{"compound": "amorphous Si3N4 with 4.3 NH2 and 4.3 NH per 100 Å² of surface", "system": "reaction N-H* + Ru(EtCp)2 → N-Ru(EtCp)* + EtCpH (Ru(EtCp)2 = bis(ethylcyclopentadienyl)ruthenium) at a full inhibitor layer of phenol (bound by phenol → C6H5O* + H*; 1.7 per nm²), slab cell with a surface area of 1.16 nm²", "method": "r2SCAN+rVV10", "remark": "one patch of a glass that a learned potential made; the slab has a lower form", "Bader charge on the reacting N atom in the transition state [e]": -1.56, "Bader charge on the reacting H atom in the transition state [e]": 0.31, "Bader charge on the reacting Ru atom in the transition state [e]": 0.78, "Bader charge on the reacting C atom in the transition state [e]": -0.15}